First-principles data

Task: estimate the HSEsol result for In on Hf's site next to interstitial Li in monoclinic HfO2 (P21/c) (in its lowest form at each charge) (remark: not checked against measurements).
Answer: ΔV_rel (q = +1, EF = EV) 6.2 Å³ and relaxation volume at charge +1, Fermi level at the bottom of the conduction band 8.0 Å³

Q: What does DFT (r2SCAN) give for the point defect Zr_i in 3C-silicon carbide (F-43m, No. 216) (in the lowest form on its migration path) (remark: a rival form or path lies close; not checked against measurements)?
A: The ΔV_rel (q = +2, EF = EV) is 19.4 Å³ and the relaxation volume at charge +2, Fermi level at the bottom of the conduction band is 18.5 Å³.

Task: estimate the DD-r2SCAN result for Ti on Al's site in rhombohedral LaAlO3 (R-3c) (in its lowest form at each charge) (remark: rough, as the host's stress is far from linear; not checked against measurements).
Answer: relaxation volume ΔV_rel of the 0 charge state 9.1 Å³

Q: What does DFT (r2SCAN) give for the Si_Al-Zr_Al complex in wurtzite aluminum nitride (in its lowest form at each charge) (remark: not checked against measurements)?
A: The ΔV_rel (q = +1, EF = EV) is 6.4 Å³, the relaxation volume at charge +1, Fermi level at the bottom of the conduction band is 13.1 Å³, the change in formation energy per unit tensile biaxial strain in the (001) plane for charge state +1 with the Fermi level at the valence band maximum is -108 meV/%, the strain sensitivity of the defect formation energy under [100] uniaxial tensile stress, signed minimum over orientations (q = +1, Fermi level at VBM) is -73 meV/% and the max ∂E_form/∂ε for [100] uniaxial stress, tension positive, maximum taken over orientations, charge state q = +1, εF = VBM is -12 meV/%.

Q: What does DD-r2SCAN give for the Be_In-P_In complex in cubic indium(III) phosphide (F-43m, No. 216) (in its lowest form at each charge)?
A: The ΔV_rel (q = +1, EF = EV) is -38.0 Å³, the relaxation volume at charge +1, Fermi level at the bottom of the conduction band is -24.0 Å³, the (dE_f/dε_∥)_min over orientations, (001) biaxial strain, tension positive, q = +1, EF = E_VBM is 152 meV/%, the upper bound over defect orientations of the formation energy change per unit tensile biaxial strain in the (001) plane, charge +1, Fermi level at VBM is 157 meV/%, the strain sensitivity of the defect formation energy under [110] uniaxial tensile stress, signed minimum over orientations (q = +1, Fermi level at VBM) is 70 meV/% and the max ∂E_form/∂ε for [110] uniaxial stress, tension positive, maximum taken over orientations, charge state q = +1, εF = VBM is 83 meV/%.

Task: estimate the DFT (r2SCAN) result for interstitial P (P_i) diffusion in Ni2Al3 (P-3m1, No. 164) (at rest P takes a site of Al and pushes that atom out, at the highest saddle for diffusion within the (001) plane, P next to 3 Ni and 6 Al, host Al displaced off the lattice sites) (remark: rough, from a coarse k-mesh).
Answer: Ω_rel 9.6 Å³

Q: What does hybrid DFT (HSE06) give for the Be_Ga-Ti_Ga complex in monoclinic gallium(III) oxide (in its lowest form at each charge) (remark: not checked against measurements)?
A: The ΔV_rel (q = -1, EF = EV) is -3.9 Å³ and the relaxation volume at charge -1, Fermi level at the bottom of the conduction band is -11.3 Å³.

Task: estimate the hybrid DFT (HSE06) result for the point defect Re_Mg in MgO (magnesia) (Fm-3m, No. 225) (in its lowest form at each charge) (remark: not checked against measurements).
Answer: ΔV_rel (q = +1, EF = EV) 3.5 Å³ and relaxation volume at charge +1, Fermi level at the bottom of the conduction band 13.8 Å³

Q: What does DFT (r2SCAN) give for the point defect Au_i in bixbyite yttria (in the lowest form on its migration path) (remark: not checked against measurements)?
A: The ΔV_rel (q = +1, EF = EV) is 15.6 Å³ and the relaxation volume at charge +1, Fermi level at the bottom of the conduction band is 19.9 Å³.

Q: What does DFT (r2SCAN) give for the In_Si-Zn_Si complex in diamond cubic silicon (Fd-3m, No. 227) (in its lowest form at each charge)?
A: The ΔV_rel (q = -1, EF = EV) is 12.7 Å³, the relaxation volume at charge -1, Fermi level at the bottom of the conduction band is 15.5 Å³, the change in formation energy per unit tensile biaxial strain in the (001) plane for charge state -1 with the Fermi level at the valence band maximum is -97 meV/%, the strain sensitivity of the defect formation energy under [110] uniaxial tensile stress, signed minimum over orientations (q = -1, Fermi level at VBM) is -100 meV/% and the max ∂E_form/∂ε for [110] uniaxial stress, tension positive, maximum taken over orientations, charge state q = -1, εF = VBM is 9 meV/%.

Q: What does DFT (r2SCAN) give for interstitial Ar (Ar_i) diffusion in Ti2N (dititanium nitride) (P4_2/mnm, No. 136) (at the highest saddle for diffusion in three dimensions, Ar next to 6 Ti and 6 N, host N displaced off the lattice sites) (remark: rough, from a coarse k-mesh)?
A: The Ω_rel is 19.1 Å³.

Task: estimate the DFT (r2SCAN) result for the point defect Ga_As in zinc blende gallium(III) arsenide (F-43m, No. 216) (in its lowest form at each charge) (remark: the spin is unsure).
Answer: relaxation volume ΔV_rel of the 0 charge state 5.5 Å³, rate of change of formation energy with (001) in-plane biaxial tensile strain at charge 0 -28 meV/%, minimum ∂E_form/∂ε over orientations, uniaxial tension along [110] with lateral relaxation, charge state 0 -50 meV/% and rate of change of the formation energy with uniaxial-stress tensile strain along [110], q = 0, highest value over orientations 22 meV/%

Task: estimate the hybrid DFT (HSE06) result for the N_O-Y_Zr complex in monoclinic zirconium dioxide (P2_1/c, No. 14) (in its lowest form at each charge) (remark: not checked against measurements).
Answer: ΔV_rel (q = +4, EF = EV) 17.7 Å³, relaxation volume at charge +4, Fermi level at the bottom of the conduction band 15.4 Å³, change in formation energy per unit tensile biaxial strain in the (001) plane for charge state +4 with the Fermi level at the valence band maximum -114 meV/% and formation energy change per unit tensile strain under [100] uniaxial stress, q = +4, EF at the valence band maximum -37 meV/%

Task: estimate the hybrid DFT (HSE06) result for the La_Al-H_i complex in α-aluminum oxide (R-3c, No. 167) (in its lowest form at each charge) (remark: not checked against measurements).
Answer: ΔV_rel (q = +1, EF = EV) 20.9 Å³, relaxation volume at charge +1, Fermi level at the bottom of the conduction band 29.1 Å³, change in formation energy per unit tensile biaxial strain in the (001) plane for charge state +1 with the Fermi level at the valence band maximum -567 meV/%, strain sensitivity of the defect formation energy under [100] uniaxial tensile stress, signed minimum over orientations (q = +1, Fermi level at VBM) -214 meV/% and max ∂E_form/∂ε for [100] uniaxial stress, tension positive, maximum taken over orientations, charge state q = +1, εF = VBM -174 meV/%

Task: estimate the DFT (PBEsol) result for interstitial S in HfSiO4 (I41/amd) (in the lowest form on its migration path) (remark: not checked against measurements).
Answer: ΔV_rel (q = +2, EF = EV) 11.1 Å³ and relaxation volume at charge +2, Fermi level at the bottom of the conduction band 18.4 Å³

Q: What does DFT (r2SCAN) give for the Ge_Si-O_N complex in β-silicon nitride (P6_3/m, No. 176) (in its lowest form at each charge) (remark: not checked against measurements)?
A: The ΔV_rel (q = +1, EF = EV) is 2.9 Å³, the relaxation volume at charge +1, Fermi level at the bottom of the conduction band is 5.2 Å³, the change in formation energy per unit tensile biaxial strain in the (001) plane for charge state +1 with the Fermi level at the valence band maximum is -69 meV/%, the strain sensitivity of the defect formation energy under [100] uniaxial tensile stress, signed minimum over orientations (q = +1, Fermi level at VBM) is -28 meV/% and the max ∂E_form/∂ε for [100] uniaxial stress, tension positive, maximum taken over orientations, charge state q = +1, εF = VBM is -10 meV/%.

Q: What does hybrid DFT (HSE06) give for the point defect Cu_Al in zinc blende aluminum arsenide (in its lowest form at each charge) (remark: not checked against measurements)?
A: The ΔV_rel (q = -2, EF = EV) is -1.2 Å³, the relaxation volume at charge -2, Fermi level at the bottom of the conduction band is 5.7 Å³, the change in formation energy per unit tensile biaxial strain in the (001) plane for charge state -2 with the Fermi level at the valence band maximum is 6 meV/% and the formation energy change per unit tensile strain under [110] uniaxial stress, q = -2, EF at the valence band maximum is 3 meV/%.

Task: estimate the DFT (r2SCAN) result for He bound to the Al vacancy in NbAl3 (niobium trialuminide) (I4/mmm, No. 139) (the lowest of the inequivalent Al sites, He next to 4 Nb and 8 Al) (remark: rough, from a coarse k-mesh).
Answer: Ω_rel 1.1 Å³

Q: What does DFT (r2SCAN) give for He bound to the Al vacancy in TiAl3 (titanium trialuminide) (I4/mmm, No. 139) (the lowest of the inequivalent Al sites, He next to 4 Ti and 8 Al) (remark: rough, from a coarse k-mesh)?
A: The Ω_rel is 0.5 Å³.

Q: What does DFT (r2SCAN) give for the Ga_Si-S_O complex in low quartz (silicon dioxide) (in its lowest form at each charge) (remark: depends on the cell's size; not checked against measurements)?
A: The ΔV_rel (q = +1, EF = EV) is -2.9 Å³, the relaxation volume at charge +1, Fermi level at the bottom of the conduction band is 12.0 Å³, the change in formation energy per unit tensile biaxial strain in the (001) plane for charge state +1 with the Fermi level at the valence band maximum is -40 meV/%, the strain sensitivity of the defect formation energy under [100] uniaxial tensile stress, signed minimum over orientations (q = +1, Fermi level at VBM) is -81 meV/% and the max ∂E_form/∂ε for [100] uniaxial stress, tension positive, maximum taken over orientations, charge state q = +1, εF = VBM is 18 meV/%.

Q: What does DFT (r2SCAN) give for the O_i-V_Al complex in PdAl (P2_13, No. 198) (remark: only metastable, as the same atoms are lower as a pair)?
A: The relaxation volume in a 216-site supercell is 1.9 Å³, the minimum interatomic distance between the defect atom and Al is 1.82 angstrom, the distance from the O defect atom to the center of the vacant site is 1.52 angstrom and the QTAIM charge of the O defect atom is -1.48 e.

Q: What does DD-r2SCAN give for the Be_Ga-Ca_Ga complex in alpha-gallium(III) nitride (in its lowest form at each charge) (remark: not checked against measurements)?
A: The ΔV_rel (q = -1, EF = EV) is 3.8 Å³, the relaxation volume at charge -1, Fermi level at the bottom of the conduction band is -2.2 Å³, the change in formation energy per unit tensile biaxial strain in the (001) plane for charge state -1 with the Fermi level at the valence band maximum is -74 meV/%, the strain sensitivity of the defect formation energy under [100] uniaxial tensile stress, signed minimum over orientations (q = -1, Fermi level at VBM) is -34 meV/% and the max ∂E_form/∂ε for [100] uniaxial stress, tension positive, maximum taken over orientations, charge state q = -1, εF = VBM is -20 meV/%.

Q: What does DD-r2SCAN give for Hf on La's site next to Hf on La's site in hexagonal La2O3 (P-3m1) (in its lowest form at each charge) (remark: depends on the cell's size; not checked against measurements)?
A: The ΔV_rel (q = +2, EF = EV) is -6.4 Å³, the relaxation volume at charge +2, Fermi level at the bottom of the conduction band is -5.4 Å³, the change in formation energy per unit tensile biaxial strain in the (001) plane for charge state +2 with the Fermi level at the valence band maximum is 318 meV/%, the strain sensitivity of the defect formation energy under [100] uniaxial tensile stress, signed minimum over orientations (q = +2, Fermi level at VBM) is 50 meV/% and the max ∂E_form/∂ε for [100] uniaxial stress, tension positive, maximum taken over orientations, charge state q = +2, εF = VBM is 68 meV/%.

Task: estimate the DFT (r2SCAN) result for the O_i-V_Al complex in Al3Lu (Pm-3m, No. 221) (in a hole beside the vacant site) (remark: another form may be the real one).
Answer: relaxation volume in a 216-site supercell 6.1 Å³, minimum interatomic distance between the defect atom and Al 1.92 angstrom, distance from the O defect atom to the center of the vacant site 2.28 angstrom and QTAIM charge of the O defect atom -1.83 e

Task: estimate the hybrid DFT (HSE06) result for the Be_C-O_C complex in cubic diamond (carbon) (in its lowest form at each charge).
Answer: ΔV_rel (q = -1, EF = EV) 5.5 Å³, relaxation volume at charge -1, Fermi level at the bottom of the conduction band 4.7 Å³, (dE_f/dε_∥)_min over orientations, (001) biaxial strain, tension positive, q = -1, EF = E_VBM -319 meV/%, upper bound over defect orientations of the formation energy change per unit tensile biaxial strain in the (001) plane, charge -1, Fermi level at VBM -217 meV/%, strain sensitivity of the defect formation energy under [110] uniaxial tensile stress, signed minimum over orientations (q = -1, Fermi level at VBM) -251 meV/% and max ∂E_form/∂ε for [110] uniaxial stress, tension positive, maximum taken over orientations, charge state q = -1, εF = VBM -64 meV/%

Q: What does DFT (r2SCAN) give for the W_Hf-Y_Hf complex in HfZrO4 (HZO) (Pc, No. 7) (an ordered alloy, in its lowest form at each charge) (remark: not checked against measurements)?
A: The ΔV_rel (q = -1, EF = EV) is 5.2 Å³ and the relaxation volume at charge -1, Fermi level at the bottom of the conduction band is 3.1 Å³.

Task: estimate the DFT (r2SCAN) result for the point defect Sb_i in cassiterite (stannic oxide) (in the lowest form on its migration path) (remark: not checked against measurements).
Answer: ΔV_rel (q = +3, EF = EV) 24.4 Å³ and relaxation volume at charge +3, Fermi level at the bottom of the conduction band 50.1 Å³

Task: estimate the HSEsol result for Ag on Zn's site next to a vacancy of O in wurtzite ZnO (P63mc) (in its lowest form at each charge) (remark: not checked against measurements).
Answer: ΔV_rel (q = -1, EF = EV) -4.0 Å³, relaxation volume at charge -1, Fermi level at the bottom of the conduction band -6.3 Å³, change in formation energy per unit tensile biaxial strain in the (001) plane for charge state -1 with the Fermi level at the valence band maximum 63 meV/%, strain sensitivity of the defect formation energy under [100] uniaxial tensile stress, signed minimum over orientations (q = -1, Fermi level at VBM) 17 meV/% and max ∂E_form/∂ε for [100] uniaxial stress, tension positive, maximum taken over orientations, charge state q = -1, εF = VBM 17 meV/%

Task: estimate the DFT (r2SCAN) result for Ar trapped at a vacancy of Ta in Ta2N (P-31m) (Ar next to 4 N and 5 Ta) (remark: rough, from a coarse k-mesh).
Answer: Ω_rel 5.6 Å³

Task: estimate the DFT (r2SCAN) result for the Be_B-C_B complex in BN (boron nitride) (F-43m, No. 216) (in its lowest form at each charge) (remark: the pair may not be bound; not checked against measurements).
Answer: ΔV_rel (q = -2, EF = EV) 6.7 Å³, relaxation volume at charge -2, Fermi level at the bottom of the conduction band 5.6 Å³, (dE_f/dε_∥)_min over orientations, (001) biaxial strain, tension positive, q = -2, EF = E_VBM -297 meV/%, upper bound over defect orientations of the formation energy change per unit tensile biaxial strain in the (001) plane, charge -2, Fermi level at VBM -196 meV/%, strain sensitivity of the defect formation energy under [110] uniaxial tensile stress, signed minimum over orientations (q = -2, Fermi level at VBM) -198 meV/% and max ∂E_form/∂ε for [110] uniaxial stress, tension positive, maximum taken over orientations, charge state q = -2, εF = VBM -22 meV/%

Q: What does DFT (PBEsol) give for the point defect Ar_i in fluorite calcium fluoride (in the lowest form on its migration path) (remark: not checked against measurements)?
A: The relaxation volume ΔV_rel of the 0 charge state is 21.2 Å³.

Task: estimate the DFT (PBEsol) result for the point defect Cr_i in c-boron arsenide (in the lowest form on its migration path) (remark: not checked against measurements).
Answer: ΔV_rel (q = +1, EF = EV) 13.0 Å³ and relaxation volume at charge +1, Fermi level at the bottom of the conduction band 11.8 Å³